According to r2SCAN+rVV10, PbGeBr4 in P2/m has a shortest interatomic distance involving Pb of 3.023 Å. At the HSE06 hybrid DFT level, ScPb2TaO6 in P21/c shows a shortest interatomic distance involving Pb of 2.560 Å.